Calculated properties

Within PBEsol, for the best-conducting or the mean polarisation, SrCu9Zn2 in I41/amd, No. 141 (wavelength: 633, thickness: 10) (remark: above a zero of ε1 at 6.95 eV that is too damped to count) is found to have an energy of the lowest plasmon for the best-conducting or the mean polarisation of 11.63 eV.
MoNiB2(102) in Pnma, No. 62 (spin polarization neglected) was studied in DFT (r2SCAN), where its work function equals 4.14 eV.